Compound, Symmetry, Case, Method, Remark, Result, measured
ZnAgAsO₄, No. 63, -, hybrid DFT (HSE06), -, average volume per atom 12.4 A^3/atom, -
Mg₂SiO₄, No. 227, "ε_[111] = -1.5%, uniaxial", DFT (PBEsol), -, lowest optical-branch frequency at the BZ center (negative for an imaginary mode) 202.3 1/cm; Tr(κL)/3 at 300 K 33.92 W/mK; lattice contribution to the thermal conductivity normal to the c axis at 300 K 33.70 W/mK; lattice thermal conductivity κL along c at 300 K 34.38 W/mK; directionally averaged lattice thermal conductivity at 300 K without isotope scattering 34.98 W/mK, "unstrained Mg2SiO4 (forsterite, Pnma): thermal conductivity 3.3 W/(m K) (ceramic), thermal conductivity 5.1 W/(m K) (average value)"
Nb₃V₂Cr, No. 65, -, DFT (r2SCAN), -, average volume per atom 15.4 A^3/atom, -
BaPbTe2, R-3m, -, DFT (r2SCAN), -, calculated Eg 2.02 eV, -
Mg5STe4, R3m, -, DFT (r2SCAN), doubtful: two programs disagree under PBEsol, c-axis length 54.81 Å, -
Mg₄ZnS₃Se₂, No. 160, (0001)-plane biaxial strain: +1%, LDA+U, -, average volume per atom 22.7 A^3/atom, -
Nb₄SnC₂P, No. 187, constrained to the Nb₄GaC₂P lattice, HISS, -, DOS near EF (about ±0.2 eV) 0.302 states/eV per atom, -
NbAlCo4, F-43m, -, DFT (r2SCAN), -, ρ_calc 8.290 g/cm3; ⟨dNN⟩ 2.445 Å; cell length a 6.580 Å; mean distance between the aluminum site and the 16 closest atoms 2.756 Å, -